Calculated properties

| Formula | Symmetry | System | Theory | Remark | Result |
|---|---|---|---|---|---|
| rhombohedral Fe6Ga(0001) surface | R-3m | t_film = 17.1 Å | r²SCAN+rVV10 | - | magnetic moment 2.25 μB/atom |
| CuO2Sr | - | (100) surface slab, ≈9 Å thick, Cu → Co substitution at the outermost Cu sites | r²SCAN | - | density of states within about 0.2 eV of the Fermi level 0.249 states/eV per atom; largest spin moment on one atom 2.038 μB |
| Mn5Si3-type Si3Zr5 | P63/mcm | Nb_Zr (8-fold site), 1/20 substitution | r²SCAN | - | substitution energy 0.11 eV |
| G-phase Al12Mn | - | Pb_Mn, 1/4 substitution | LDA | - | density of states within about 0.4 eV of the Fermi level 0.378 states/eV per atom |
| tetragonal CrV8(100) surface | I4/mmm | t_film = 8.8 Å | LDA | - | density of states within about 0.2 eV of the Fermi level 1.262 states/eV per atom |
| monoclinic Br2H2O2PbSr(010) surface | Cm | t_film = 10.1 Å | GGA-PBEsol | - | electron affinity 2.41 eV |
| orthorhombic MgS2SeZn2 | Imm2 | - | PET-OMat-S (machine-learned potential) | - | formation energy -0.95 eV/atom |
| tetragonal CuRu2Ti3 | P4/mmm | Au_Cu, 1/4 substitution | r²SCAN | - | substitution energy -0.52 eV |
| hexagonal ErH3O3(0001) surface | P63/m | t_film = 7.0 Å | r²SCAN | not the ground state; doubtful: the reference from which the result counts may be unsound | surface energy 0.32 J/m2 |
| RaMnTeO6 | P312 | neutral Xe interstitial, 27-atom cell, from the pure elements | r²SCAN | - | formation energy 4.67 eV |
| Sc3IrGa5 | P-62m | (10-10) surface, 22.8 Å film | HSE | doubtful: it includes the strain energy of another functional's geometry | surface energy 1.65 J/m2 |
| La2TiIr4Ge3 | C222 | Cu substituting for Ir (site 1 of 3), 1 in 12 | TM | doubtful: it includes the strain energy of another functional's geometry | substitution energy 1.13 eV |
| orthorhombic AgSe2Yb | P212121 | Pb_Ag, 1/8 substitution | SevenNet-0 (machine-learned potential) | - | substitution energy -1.14 eV |
| triclinic Ag4AlGa3Se8 | P1 | - | HSE | - | hole mass (harmonic mean over directions) 0.370 m_e; energy of mixing from AgAlSe2 and AgGaSe2 in the Pna21 structure 0.566 meV/atom |
| tetragonal AgCl3Cs | I4/mmm | neutral C_i, 40-atom supercell, referenced to the pure elements | AM05 | doubtful: it includes the strain energy of another functional's geometry | formation energy 2.71 eV |
| monoclinic NbO5Ta | P2/m | - | HSE | - | computed widest gap near the Fermi level 3.220 eV; computed gap between filled and empty levels 3.220 eV |